Simulation summary

Sr4SnTe5 (Imm2), gap: HSE06, wavelength: 589, thickness: 500 by r2SCAN with independent particles and HSE06's gap → spread of the onset of absorption between polarisations 1.40 eV, absorption coefficient at 589 nm 13.41 per μm, limiting solar efficiency of a film 500 nm thick 32.9 %, electronic permittivity by independent particles 7.71
tetragonal lithium metaborate, gap: HSE06, wavelength: 589, thickness: 500 by r2SCAN with independent particles and HSE06's gap → spread of the onset of absorption between polarisations 0.15 eV, absorption coefficient at 589 nm 0.00 per μm, electronic permittivity by independent particles 2.72, Abbe number 105.7
CaThV2O8 (I-4m2) by an independent-particle absorption spectrum (r2SCAN, shifted to HSE06's gap) → spread of the onset of absorption between polarisations 0.21 eV, absorption coefficient at 589 nm 0.00 per μm, birefringence at 589 nm 0.182, calculated height of the onset of absorption above the band gap 0.21 eV
KSiBO4 (Pna21), gap: HSE06, wavelength: 589, thickness: 500 by r2SCAN with independent particles and HSE06's gap → spread of the onset of absorption between polarisations 0.25 eV, absorption coefficient at 589 nm 0.00 per μm, electronic permittivity by independent particles 2.46, Abbe number 90.0
Li3LaSbP (P2/m) by an independent-particle absorption spectrum (r2SCAN, shifted to G0W0's gap) → spread of the onset of absorption between polarisations 0.52 eV, limiting solar efficiency of a film 500 nm thick 13.1 %, absorption coefficient at 1064 nm 2.60 per μm, birefringence at 1064 nm 0.261, refractive index at 1064 nm 3.77, calculated height of the onset of absorption above the band gap 0.43 eV
LiYSe2 (Cm), gap: HSE06, wavelength: 589, thickness: 500 by r2SCAN with independent particles and HSE06's gap → spread of the onset of absorption between polarisations 0.38 eV, absorption coefficient at 589 nm 0.02 per μm, limiting solar efficiency of a film 500 nm thick 4.6 %, electronic permittivity by independent particles 6.04
K3CuAg2As2 (C2/m), gap: HSE06, wavelength: 589, thickness: 500 by r2SCAN with independent particles and HSE06's gap → spread of the onset of absorption between polarisations 0.75 eV, absorption coefficient at 589 nm 5.79 per μm, limiting solar efficiency of a film 500 nm thick 24.8 %, electronic permittivity by independent particles 7.38
CaLuAgS3 (C2/m), gap: HSE06, wavelength: 589, thickness: 500 by PBEsol with independent particles and HSE06's gap → spread of the onset of absorption between polarisations 0.91 eV, absorption coefficient at 589 nm 0.46 per μm, limiting solar efficiency of a film 500 nm thick 12.1 %, electronic permittivity by independent particles 7.00